LAK on r2SCAN geometries predicts that an O atom (bonded to 2 In and 1 Ga at 1.87 to 2.10 Å) in low-density amorphous InGaZnO$_{4}$ (5.53 g/cm³) (quenched sample no. 2, free of defects) (remark: such values missed their lab check; a learned potential made the glass) has a C_Q(¹⁷O) of 3.17 MHz.